monoclinic Ba2F8Sn [C2/m, #12] | DFT (r2SCAN) | formation energy per atom: -3.6 eV per atom
orthorhombic Ba2GeSe4 [Ama2, #40] | DFT (r2SCAN) | unit cell dimension a: 10.71 Å | b-axis lattice constant: 11.07 Å | lattice constant c: 7.770 Å | crystal density: 4.780 g/cc | mean nearest-neighbour distance: 2.594 Å | shortest bond length from Ba to its first coordination sphere: 3.134 Å
orthorhombic Mo4TaW [Cmmm, #65] | AM05 | density of states within about 0.2 eV of the Fermi energy: 0.485 states/eV per atom
tetragonal ordered AlAs0.5Sb0.5 [P-4m2, #115], -1.5% uniaxial strain along [110] | PBEsol on HSE06 bands+SOC | electron mobility averaged over all directions at 300 K: 1659 cm² V⁻¹ s⁻¹ | electron mobility μe in the loading direction at T = 300 K: 1686 cm² V⁻¹ s⁻¹ | average μe perpendicular to the stress direction at T = 300 K: 1646 cm² V⁻¹ s⁻¹ | direction-averaged hole drift mobility at 300 K: 686.6 cm² V⁻¹ s⁻¹ | μp (∥ stress, 300 K): 886.0 cm² V⁻¹ s⁻¹ | mean hole mobility transverse to the applied stress at 300 K: 586.8 cm² V⁻¹ s⁻¹
trigonal Ag2AlInO4 [P-3m1, #164] | DFT (r2SCAN) | me*: 0.38 mₑ
tetragonal CdSb2Sn [I-42d, #122] | DFT (r2SCAN) | average volume per atom: 35 Å3/atom
orthorhombic AlZn2 [Cmmm, #65] | DFT (r2SCAN) | density of states within about 0.2 eV of the Fermi energy: 0.281 states/eV per atom
FrRbLuInI6 [F-43m] | HLE16 | direction-averaged optical dielectric constant: 3.174 | orientationally averaged refractive index in the long-wavelength limit: 1.782 | birefringence Δn (ne − no): 0.000
MnCo3B2 [Fmm2] | DFT (PBEsol) | average volume per atom: 9 Å3/atom
In5N2PAs2 [Imm2] | DFT (LDA) (remark: doubtful: it includes the strain energy of another functional's geometry) | formation energy per atom: -0.1 eV per atom
rhombohedral AuCd [R-3m, #166] | SCAN+rVV10 | density of states within about 0.2 eV of the Fermi energy: 0.305 states/eV per atom
tetragonal BrLaO2Pb [I4mm, #107] | DFT (PBEsol) | bulk modulus B: 35 GPa
trigonal Rh9Ta2Zr [P-3m1, #164], -1% uniaxial strain along [11-20] | PET-OMat-S (machine-learned potential) | lowest zone-centre optic mode frequency (negative when imaginary): 94.76 cm^-1
tetragonal As4B3Sb [P-4m2, #115] | hybrid DFT (HSE06) | average volume per atom: 17 Å3/atom
rhombohedral CsO3RbSn2 [R-3m, #166] | r2SCAN+rVV10 | average volume per atom: 24 Å3/atom
cubic FeInMn2 [F-43m, #216], on the lattice of Mn2FeAl | MS-B86bl | theoretical band gap Eg: 0.0 eV